Computed values

[GGA-PBEsol] Ca₂LuNi₇P₃ in I4̄m2, no. 119, constrained to the Ca₂LuPt₇P₃ lattice: theoretical band-gap energy = 0.00 eV
[EAM (force field)] W, [110] axis strained uniaxially by -0.5%: E_strain = 0.498 meV per atom, axial stress under uniaxial loading (tensile positive) = -2.065 GPa
[HSEsol] Heusler TiFe2Sn in Fm-3m: theoretical smallest valence-to-conduction band gap at the same k-point = 1.520 eV
[PET-OMat-S (machine-learned potential)] RbTlZn2P2 in P-3m1: G_Hill = 20.58 GPa, Young's modulus (Voigt–Reuss–Hill average) = 51.90 GPa, C11 = 94.56 GPa, C12 = 31.38 GPa, C13 = 16.27 GPa, C33 = 41.49 GPa